Compound  Space group  Method  Result  experiment
Cd2SeS  P3m1  hybrid DFT (HSE06)  calculated smallest direct gap 1.69 eV; calculated band gap with SOC 1.57 eV; ρ 5.13 g cm⁻³; energy relative to competing phases 8 meV atom⁻¹  -
α-Ga2O3  R-3c, #167  hybrid DFT (HSE06)  calculated smallest direct gap 4.87 eV; calculated band gap with SOC 4.62 eV  smallest direct gap 5.3 eV (α (corundum)), band gap 5.1 eV (α, corundum)
ordered Hg0.5Cd0.25Zn0.25S  I-42m, #121  hybrid DFT (HSE06)  calculated smallest direct gap 1.40 eV  -
LiLuW2O8  P2/c  hybrid DFT (HSE06)  calculated smallest direct gap 5.21 eV  -